Simulation summary

GeCAs2O (Cc) was studied in HSE06@PBE, where its calculated E$_{gap}$ equals 1.2 eV.
A free-standing 2D crystal of SnS$_{2}$ (tin sulfide) (bilayer, 180° twist, S above subsurface S) was studied in PBE+D3(BJ), where its cell length a equals 3.659 Å, its mean nearest-neighbour (NN) spacing equals 2.580 Å, its distance between the outermost atomic planes equals 8.820 Å and its center-to-center interlayer distance equals 5.857 Å.
Within HSE06@PBE, Li2TeO3 (Cc) is found to have a calculated E$_{gap}$ of 3.8 eV.
A free-standing 2D crystal of PtSSe was studied in DFT-r2SCAN (remark: doubtful), where its IP equals 6.6 eV.